rhodochrosite (MnCO3) (R-3c), -1.5% biaxial strain in the (10-10) plane, other dimensions held by LDA+U (remark: doubtful) -> hole effective mass (harmonic mean over directions) 2.198 m_0
cubic perovskite TiMgO$_{3}$ by PBEsol (remark: doubtful) -> hole effective mass (harmonic mean over directions) 1.397 m_0
NaAg7O4 (R-3m) by PBE -> hole effective mass (harmonic mean over directions) 0.619 m_0
hexagonal YBe$_{2}$N$_{2}$Cl (P$\bar{6}$m2, No. 187), (0001) plane strained biaxially by +1.6%, remaining dimensions unchanged by LDA (remark: doubtful) -> hole effective mass (harmonic mean over directions) 1.356 m_0
monoclinic gallium aluminum phosphide (Ga$_{3}$AlP$_{4}$) (Cm, No. 8), ε$_{biax}$ = +2% in the (010) plane by MS2 -> hole effective mass (harmonic mean over directions) 0.275 m_0
AlB2N3 (Cmc21) by GLLB-SC -> hole effective mass (harmonic mean over directions) 0.947 m_0
Al3PAs2 (Imm2) by revPBE -> hole effective mass (harmonic mean over directions) 0.285 m_0
monoclinic MnLi$_{2}$O$_{3}$ by LDA (remark: doubtful) -> hole effective mass (harmonic mean over directions) 3.405 m_0
delafossite TaCuN$_{2}$ (R$\bar{3}$m, No. 166), ε$_{biax}$ = +1.6% in the (10$\bar{1}$0) plane by PBE -> hole effective mass (harmonic mean over directions) 0.344 m_0, total energy per atom referenced to zero strain 8.446 meV per atom, average in-plane stress (σ$_{xx}$ + σ$_{yy}$)/2 (tensile > 0) 7.066 GPa
orthorhombic GeSi$_{3}$O$_{8}$ (Cmmm, No. 65), ε$_{biax}$ = +2.4% in the (001) plane by GLLB-SC -> hole effective mass (harmonic mean over directions) 1.970 m_0
Sn3Ge3N8 (R3) by PBE (remark: doubtful) -> hole effective mass (harmonic mean over directions) 1.690 m_0
rhombohedral SiGe (R3m, No. 160), ε$_{biax}$ = +0.5% in the (11$\bar{2}$0) plane by PBEsol -> hole effective mass (harmonic mean over directions) 0.122 m_0, total energy per atom referenced to zero strain 0.609 meV per atom, average in-plane stress (σ$_{xx}$ + σ$_{yy}$)/2 (tensile > 0) 0.908 GPa
PbBiFeTiO6 (Imm2), +3% biaxial strain in the (001) plane, other dimensions held by r²SCAN (remark: doubtful) -> hole effective mass (harmonic mean over directions) 0.633 m_0
orthorhombic scandium aluminum nitride (Sc$_{2}$AlN$_{3}$) (Immm, No. 71), ε$_{biax}$ = +0.5% in the (001) plane by PBEsol -> hole effective mass (harmonic mean over directions) 0.405 m_0, total energy per atom referenced to zero strain 0.800 meV per atom, average in-plane stress (σ$_{xx}$ + σ$_{yy}$)/2 (tensile > 0) 2.499 GPa
orthorhombic lead tin titanium oxide (Pb$_{2}$SnTiO$_{6}$) (Pmm2, No. 25), applied [100]–[010] shear of +6.75% by PBE (remark: doubtful) -> hole effective mass (harmonic mean over directions) 0.691 m_0
orthorhombic ZrHfSrBaO$_{6}$ (Pmmm, No. 47) by r²SCAN (remark: doubtful) -> hole effective mass (harmonic mean over directions) 1.283 m_0
monoclinic BiAu$_{2}$AsO$_{8}$ (C2, No. 5) by PBEsol+D3(BJ) -> hole effective mass (harmonic mean over directions) 4.210 m_0
orthorhombic SnSiO$_{4}$ (Ima2, No. 46) by PBE (remark: doubtful) -> hole effective mass (harmonic mean over directions) 1.792 m_0
cubic sodium cadmium bromide (Na$_{6}$CdBr$_{8}$) (Fm$\bar{3}$m, No. 225), lattice parameters set to Na$_{6}$CdCl$_{8}$ values by r2SCAN+D3(BJ) (remark: doubtful) -> hole effective mass (harmonic mean over directions) 1.395 m_0
rhombohedral scandium yttrium aluminum oxide (ScY$_{2}$AlO$_{6}$) (R3, No. 146) by LDA (remark: doubtful) -> hole effective mass (harmonic mean over directions) 1.970 m_0
trigonal HgMg$_{2}$SeTe$_{2}$ (P3m1, No. 156) by PBEsol -> hole effective mass (harmonic mean over directions) 0.170 m_0
tetragonal ScSi$_{2}$NbO$_{8}$ (I$\bar{4}$m2, No. 119), (110) plane strained biaxially by -3.6%, remaining dimensions unchanged by LAK -> hole effective mass (harmonic mean over directions) 2.401 m_0, total energy per atom referenced to zero strain 52.03 meV per atom, average in-plane stress (σ$_{xx}$ + σ$_{yy}$)/2 (tensile > 0) -23.20 GPa
hexagonal sodium lithium sulfide (NaLiS$_{2}$) (P$\bar{6}$m2, No. 187) by PBE -> hole effective mass (harmonic mean over directions) 1.556 m_0, energy per atom referenced to the P3m1-ordered phase with 50% unlike pairs 0.250 meV per atom
orthorhombic rubidium lithium vanadium sulfide (Rb$_{2}$LiVS$_{4}$) (Fddd, No. 70), lattice parameters set to Cs$_{2}$LiVS$_{4}$ values by r²SCAN -> hole effective mass (harmonic mean over directions) 2.219 m_0